Simulation summary

* CsPbIBr2 (space group Pmn21): hybrid DFT (HSE06) energy of mixing from CsPbBr3 and CsPbI3 in the Pnma structure 8.580 meV/atom
* RhNiP(100) surface (space group P4/nmm), 5.2 Å thick film: DFT-PBEsol computed band gap 0.00 eV
* Mg5Pt3 (space group I4/mcm), (100) surface, 10.2 Å film: hybrid DFT (HSE06) (remark: doubtful: it includes the strain energy of another functional's geometry) surface energy 1.29 J/m2
* RuCo4Ag3 (space group P1): PBEsol+DMFT largest lasting moment of a d shell in the paramagnet 1.237 μB, largest instantaneous moment of a d shell 1.730 μB, mass enhancement of the quasiparticles 2.687
* Sc4Cu4PO7 (space group P-3m1), dopants on mutually distant sites: HISS computed widest gap near the Fermi level 1.986 eV, computed gap between filled and empty levels 0.000 eV, net spin moment of the cell 2 μB, largest spin moment on one atom 0.307 μB
* Mg3Y3RhPd2(10-10) surface (space group P-62m), 12.6 Å thick film: r²SCAN+D3(BJ)-ATM density of states within about 0.2 eV of the Fermi level 0.688 states/eV per atom
* MgLa2Rh3Ga4 (space group P-4m2): DFT-PBEsol computed band gap 0.00 eV
* GaAl2Te3 (space group C2/m), sheet, 2 layers: r²SCAN+D3(BJ) electron affinity 3.26 eV
* Rh4Co (space group R-3m), (11-20) surface, 7.9 Å film: DFT-PBEsol work function 4.52 eV
* CoAlGe (space group P4/nmm), (100) surface, 11.7 Å film: DFT (r2SCAN) magnetic moment 0.08 μB/atom
* W3ReSSe7 (space group P1), Mo_W defect (next to 2 S and 4 Se), on 1 of 6 sublattice sites: rVV10 (remark: doubtful: the cells may differ in a second way, such as a distortion that only some of them made, so their differences needn't come from the stated change) density of states within about 0.4 eV of the Fermi level 0.207 states/eV per atom
* In5GaN6 (space group P2), Al_In defect (site 2 of 3), on 1 of 10 sublattice sites: DFT (r2SCAN) computed widest gap near the Fermi level 0.361 eV, computed gap between filled and empty levels 0.361 eV